First-principles data

With r2SCAN meta-GGA, we obtain for orthorhombic calcium bismuth titanate a 11 component of the elastic stiffness tensor in Voigt notation of 134 GPa, a 12 component of the elastic stiffness tensor in Voigt notation of 78.9 GPa, a 13 component of the elastic stiffness tensor in Voigt notation of 52.3 GPa, a 22 component of the elastic stiffness tensor in Voigt notation of 223 GPa, a 23 component of the elastic stiffness tensor in Voigt notation of 25.9 GPa and a 33 component of the elastic stiffness tensor in Voigt notation of 175 GPa.

Calculations on In2RhY5 [No. 55] with r2SCAN meta-GGA yield an interband ε2 at 3 eV of 10 and an interband ε2 at 5 eV of 6.3.

Calculations on La5Li5Si4N12 [No. 117] with r2SCAN meta-GGA yield an effective hole mass parallel to the ab plane of 7.9 m_e and a hole eff. mass (c direction) of 11 m_e.

With r²SCAN+rVV10, we obtain for AlSr3O [No. 221] a magnetic moment of 0.00 μB/atom.